First-principles data

With HSE06-D3(BJ)//r2SCAN+rVV10, we obtain for HfCl4 adsorbed on a full inhibitor layer of p-toluidine (bound by toluidine + OH* → C7H8N* + H2O; 4.2 per nm²), less one molecule per cell, on amorphous HfO2 with 6.7 OH/nm² (supercell area of 1.19 nm²) (remark: not checked against measurements; includes a rearrangement of the surface; it binds more strongly between the inhibitors; one patch of a glass that a learned potential made) a molecular adsorption energy (negative if bound) of -1.02 eV.
Calculations on the reaction Ru(EtCp)2 → Ru(EtCp)* + EtCp* (Ru(EtCp)2 = bis(ethylcyclopentadienyl)ruthenium) on hydroxylated hexagonal La2O3(0001), with 10.0 OH per nm² (1.20 nm² cell) with optB88-vdW//r2SCAN+rVV10 (remark: not checked against measurements; the slab has a lower form; the surface has many forms, and lower ones may exist) yield a reaction energy (from the separated reactants to the adsorbed products, with the surface annealed) of 1.00 eV.
Calculations on the reaction C2H5O* → C2H4O + H* at a full inhibitor layer of ethanol (bound by EtOH + OH* → C2H5O* + H2O; 5.7 per nm²) on wurtzite CoO(0001) with 5.7 bridging OH per nm² (a model of native cobalt oxide) (supercell area of 1.40 nm²) with transition-state theory on r2SCAN+rVV10 (remark: this method missed its lab check on layers' densities and losses; an unconfirmed saddle; the saddle may be that of another motion; with estimated vibrations) yield a Arrhenius activation energy of the forward reaction (250 °C) of 1.30 eV, a log10 of the prefactor of the forward reaction in s⁻¹ (250 °C) of 13.5, a log10 of the rate constant of the forward reaction in s⁻¹ (250 °C) of 1.0 and a log10 of the reverse rate constant in s⁻¹ (250 °C) of 10.8.
Calculations on the reaction C4H9S* + H2 → BuSH + H* at a full inhibitor layer of butanethiol (bound by BuSH → C4H9S* + ½ H2; 6.1 per nm²) on clean (110) surface of tungsten (cell footprint 1.48 nm², gas pressure set to 10 Pa) with transition-state theory on rev-vdW-DF2//r2SCAN+rVV10 (remark: r2SCAN+rVV10 missed its lab check on layers' densities and losses) yield a Arrhenius activation energy of desorption of the gaseous product (250 °C) of 1.30 eV and a log10 of the rate constant of desorption of the gaseous product in s⁻¹ (250 °C) of 5.9.
Calculations on GaCl3 adsorbed on a full inhibitor layer of butanethiol (bound by BuSH → C4H9S* + ½ H2; 5.6 per nm²), less one molecule per cell, on TiN(100) (clean surface) (supercell area of 1.78 nm²) with r2SCAN+rVV10 (remark: the reference layer relaxed to a lower form) yield a shortest distance from the molecule's Ga to an inhibitor's H of 2.35 Å, a height of the precursor's Ga above the undisturbed layer's top heavy atom of 1.4 Å and a net Bader charge of the adsorbed molecule of -0.02 e.
With rev-vdW-DF2//r2SCAN+rVV10, we obtain for H2 adsorbed on a full inhibitor layer of butylphosphonic acid (bound by BuPO3H2 → PC4H10O3* + H*; 3.8 per nm²) on clean TiSi2(001) with the C54 structure (supercell area of 1.57 nm²) (remark: r2SCAN+rVV10 missed its lab check on layers' densities and losses; the slab has a lower form) a molecular adsorption energy (negative if bound) of -0.02 eV.
With r2SCAN+rVV10, we obtain for the reaction C4H11OSi* + H2 → SiMe3(OMe) + H* at a full inhibitor layer of methoxytrimethylsilane (bound by SiMe3(OMe) → SiC4H11O* + ½ H2; 2.5 per nm²) on clean (0001) surface of ruthenium (supercell area of 1.57 nm²) (remark: some of the layer's molecules broke further as it was packed) a zero-point correction to the transition-state energy (relative to the separated reactants) of 0.07 eV.
Calculations on bis(ethylcyclopentadienyl)ruthenium adsorbed on a full inhibitor layer of butylphosphonic acid (bound by BuPO3H2 + OH* → PC4H10O3* + H2O; 3.4 per nm²), less one molecule per cell, on a-MoO3 surface (4.1 OH nm⁻²) representing the native oxide of molybdenum (cell footprint 1.46 nm², gas pressure set to 10 Pa) with transition-state theory on optB88-vdW//r2SCAN+rVV10 (remark: not checked against measurements; may be too low, as electrons probably enter the slab's coarsely sampled conduction band; one patch of a glass that a learned potential made; the reference layer relaxed to a lower form; with estimated vibrations) yield a log10 of the equilibrium fractional coverage by the intact molecule, ignoring reactions (250 °C) of -1.9.
With rev-vdW-DF2//r2SCAN+rVV10, we obtain for the reaction Si-H* + Ru(dmbd)(CO)3 → Si-Ru(CO)3(dmbd·H)* (Ru(dmbd)(CO)3 = tricarbonyl(2,3-dimethylbutadiene)ruthenium) on Si(100)-(2×1) surface with one OH and one H per dimer and all OH groups aligned on one side of the row (supercell area of 1.18 nm²) (remark: not checked against measurements) a reaction energy (from the separated reactants to the adsorbed products) of -0.28 eV.
Calculations on the reaction Mo(NMe2)2(NMe2·H)* + H2 → MoH(NMe2)(NMe2·H)* + HNMe2 on amorphous Ta2O5 with 4.7 OH per nm², carrying the product of O-H* + Mo(NMe2)4 → O-Mo(NMe2)3* + HNMe2 (with further changes of bonds) (cell footprint 1.27 nm², gas pressure set to 10 Pa) with transition-state theory on HSE06-D3(BJ)//r2SCAN+rVV10 (remark: not checked against measurements; one patch of a glass that a learned potential made; the precursor's own reaction is doubtful; the slab has a lower form) yield a log10 of the net rate per site in s⁻¹, ignoring competing reactions (150 °C) of -9.2, a log10 of the net rate per site in s⁻¹, ignoring competing reactions (250 °C) of -6.9, a log10 of the net rate per site in s⁻¹, ignoring competing reactions (350 °C) of -5.4 and a log10 of the net rate per site in s⁻¹, ignoring competing reactions (450 °C) of -4.3.
With transition-state theory on r2SCAN+rVV10, we obtain for the reaction O-[C4H12NSi]* + HfCl4 → O-HfCl3* + [C4H12NSi]Cl at a full inhibitor layer of bis(dimethylamino)dimethylsilane (bound by SiMe2(NMe2)2 + H* → SiC4H12N* + C2H7N; 2.1 per nm²) on amorphous SiO2 with 4.1 OH/nm² (cell footprint 1.45 nm², gas pressure set to 10 Pa) (remark: not checked against measurements; from a constrained structure, not a true saddle; one patch of a glass that a learned potential made; other bonds change too; the slab has a lower form; with estimated vibrations) a log10 of the net rate per site in s⁻¹, ignoring competing reactions (350 °C) of -2.5.
Calculations on the reaction MoO2Cl2 → MoO2Cl* + Cl* at a full inhibitor layer of benzenethiol (bound by PhSH → C6H5S* + ½ H2; 2.0 per nm²) on clean (110) surface of molybdenum (cell footprint 1.54 nm², gas pressure set to 10 Pa) with transition-state theory on rev-vdW-DF2//r2SCAN+rVV10 (remark: not checked against measurements; the inhibitors move aside, over an unknown barrier; with estimated vibrations) yield a log10 of the net rate per site in s⁻¹, ignoring competing reactions (250 °C) of 4.2, a log10 of the net rate per site in s⁻¹, ignoring competing reactions (400 °C) of 4.2 and a log10 of the net rate per site in s⁻¹, ignoring competing reactions (550 °C) of 2.5.
Calculations on the reaction Mo(CO)3(cht·H)* + H2 → MoH(CO)3(cht·H)* + H* (with that H on an atom that held the fragment) on a-TiO2 (4.1 OH nm⁻²) bearing O-Mo(CO)3(cht·H)* from O-H* + Mo(cht)(CO)3 → O-Mo(CO)3(cht·H)* (supercell area of 1.46 nm²) with r2SCAN+rVV10 (remark: one patch of a glass that a learned potential made) yield a length of the new H-O bond in the product of 0.98 Å and a length of the new Mo-H bond in the product of 1.82 Å.
Calculations on the reaction Ru(PhEt)(Et-chd) → Ru(PhEt)* + Et-chd* (Ru(PhEt)(Et-chd) = (1-ethyl-1,4-cyclohexadiene)(ethylbenzene)ruthenium) at a full inhibitor layer of 3-hexyne (bound by hexyne → C6H9* + ½ H2; 2.7 per nm²) on clean (111) surface of copper (supercell area of 1.48 nm²) with r2SCAN+rVV10 (remark: not checked against measurements; a surface atom is drawn up, over an unknown barrier; from a constrained structure, not a true saddle) yield a transition-state energy (relative to the separated reactants) of 3.32 eV, an activation barrier (from the adsorbed state) of 4.05 eV and a shift of the transition-state energy by the inhibitor (inhibited less uninhibited surface, each at its best site) of 3.60 eV.
Calculations on the reaction O-H* + Hf(NMe2)4 → O-Hf(NMe2)3* + HNMe2 (with further changes of bonds; Hf(NMe2)4 = tetrakis(dimethylamido)hafnium) on GaN(0001) with three OH and one H2O per four surface Ga atoms (supercell area of 1.05 nm²) with rev-vdW-DF2//r2SCAN+rVV10 (remark: not checked against measurements; other bonds change too; the gaseous product is hardly bound there; the polar slab has an unscreened field; the slab has a lower form) yield a reaction energy (from the separated reactants to the adsorbed products) of -2.05 eV.
Calculations on the reaction O-H* + Hf(OtBu)4 → O-Hf(OtBu)3* + tBuOH (Hf(OtBu)4 = tetrakis(tert-butoxo)hafnium) on 4H-SiC(0001), with one OH on each top Si atom (1.80 nm² cell) with HSE06-D3(BJ)//r2SCAN+rVV10 (remark: not checked against measurements; on the hexagonally stacked one of this polytype's two terraces) yield a reaction energy (from the separated reactants to the separated products) of -1.52 eV.
With r2SCAN+rVV10, we obtain for the reaction RuCpEt(CO)2 → Ru(C5H5)(CO)2* + Et* (RuCpEt(CO)2 = dicarbonyl(cyclopentadienyl)(ethyl)ruthenium) on distorted cubic TaN(100), bare (supercell area of 1.54 nm²) (remark: a structure isn't fully relaxed; the ideal slab's distortion is peculiar to this cell) a Bader charge of the reacting Ru atom at the transition state of 0.76 e and a Bader charge of the reacting C atom at the transition state of -0.42 e.
Calculations on the reaction O-H* + Ru(acac)3 → O-Ru(acac)2* + Hacac (Ru(acac)3 = tris(acetylacetonato)ruthenium) on OH-terminated disordered RuO2 layer on Ru(0001) at 3.8 OH/nm², modelling native ruthenium oxide (supercell area of 1.57 nm²) with r2SCAN+rVV10 (remark: one patch of a glass that a learned potential made) yield a length of the new Ru-O bond in the product of 1.93 Å.
Calculations on the reaction RuCpEt(CO)2 → Ru(C5H5)(CO)2* + Et* (RuCpEt(CO)2 = dicarbonyl(cyclopentadienyl)(ethyl)ruthenium) on bare Co(0001) (0.84 nm² cell, gas at 10 Pa) with transition-state theory on r2SCAN+rVV10 (remark: this method missed its lab check on sticking probabilities; a lower path may exist; a structure isn't fully relaxed; with estimated vibrations) yield a log10 of the prefactor of the reaction from the adsorbed state in s⁻¹ (250 °C) of 13.3 and a log10 of the rate constant of the reaction from the adsorbed state in s⁻¹ (250 °C) of 6.1.
With transition-state theory on rev-vdW-DF2//r2SCAN+rVV10, we obtain for the reaction O-[C3H9Si]* + HfCl4 → O-HfCl3* + [C3H9Si]Cl at a full inhibitor layer of (dimethylamino)trimethylsilane (bound by SiMe3(NMe2) + H* → SiC3H9* + C2H7N; 2.8 per nm²), less one molecule per cell, on hydroxylated wz-ZnO(0001) slab with a bridging OH surface density of 5.6 nm⁻² (cell footprint 1.44 nm², gas pressure set to 10 Pa) (remark: not checked against measurements; an unconfirmed saddle; other bonds change too; the polar slab has an unscreened field; with estimated vibrations) a log10 of the net rate per site in s⁻¹, ignoring competing reactions (150 °C) of -15.1, a log10 of the net rate per site in s⁻¹, ignoring competing reactions (250 °C) of -9.7 and a log10 of the net rate per site in s⁻¹, ignoring competing reactions (350 °C) of -6.0.
Calculations on the reaction F* + Hf(MeCp)2Me(OMe) → OMe* + Hf(MeCp)2MeF (Hf(MeCp)2Me(OMe) = methoxo(methyl)bis(methylcyclopentadienyl)hafnium) on a-Al2O3 (F coverage: 7.2 nm⁻²) (supercell area of 2.22 nm²) with rev-vdW-DF2//r2SCAN+rVV10 (remark: r2SCAN+rVV10 missed its lab check on barriers; a higher saddle may lie on the way; one patch of a glass that a learned potential made; the slab has a lower form) yield an activation barrier (from the adsorbed state) of 1.21 eV and a transition-state energy (relative to the separated reactants) of -0.78 eV.
Calculations on bis(ethylcyclopentadienyl)ruthenium adsorbed on a full inhibitor layer of (dimethylamino)trimethylsilane (bound by SiMe3(NMe2) → SiC5H14N* + ½ H2; 2.0 per nm²), less one molecule per cell, on bare tetragonal W2N(001), of the β-Mo2N type (1.46 nm² cell) with optB88-vdW//r2SCAN+rVV10 (remark: not checked against measurements; its electronic state is in doubt; the slab has a lower form) yield a molecular adsorption energy (negative if bound) of -0.89 eV.
With transition-state theory on optB88-vdW//r2SCAN+rVV10, we obtain for the reaction Hf(NMe2)4 → Hf(NMe2)3* + NMe2* (Hf(NMe2)4 = tetrakis(dimethylamido)hafnium) at a full inhibitor layer of aniline (bound by aniline → C6H6N* + H*; 3.6 per nm²), less one molecule per cell, on adsorbate-free (111) surface of CoSi2 whose outermost trilayer is Si-Co-Si (cell footprint 1.10 nm², gas pressure set to 10 Pa) (remark: not checked against measurements; from a constrained structure, not a true saddle; with estimated vibrations) a log10 of the rate constant of the reaction from the adsorbed state in s⁻¹ (250 °C) of -20.3.
With transition-state theory on optB88-vdW//r2SCAN+rVV10 (no better than guessing on published processes), we obtain for the initial uptake of tricarbonyl(trimethylenemethane)ruthenium with no inhibitor on bare Ru(0001) versus α-cristobalite SiO2(101) with 4.9 NH2 per nm² (precursor supplied at 10 Pa) (remark: r2SCAN+rVV10 missed its lab check on sticking probabilities; first steps on ideal surfaces, not a film's selectivity; the limits are for a further step that takes 1 s or no time; the slab has a lower form; this approach missed its lab check on selectivity; uptake on Ru(0001) may be too high; uptake on aminated cristobalite may be too low) a lower limit of log10 of the uptake rate on Ru(0001) over that on aminated cristobalite (150 °C) of 9.7, a lower limit of log10 of the uptake rate on Ru(0001) over that on aminated cristobalite (250 °C) of 8.8, a lower limit of log10 of the uptake rate on Ru(0001) over that on aminated cristobalite (350 °C) of 8.1, a upper limit of log10 of the uptake rate on Ru(0001) over that on aminated cristobalite (150 °C) of 13.4, a upper limit of log10 of the uptake rate on Ru(0001) over that on aminated cristobalite (250 °C) of 12.4 and a upper limit of log10 of the uptake rate on Ru(0001) over that on aminated cristobalite (350 °C) of 11.1.